DFT results

Er at the Al position in aluminum arsenide was studied in r2SCAN (remark: this charge state isn't settled), where its shortest Er–As bond length, q = +1 equals 2.70 Å and its Er displacement from the ideal lattice site, charge state +1 equals 0.51 Å.
Within r2SCAN+rVV10, Er at the In position in indium arsenide is found to have a shortest Er–As bond length, q = 0 of 2.72 Å and an Er displacement from the ideal lattice site, charge state 0 of 0.12 Å.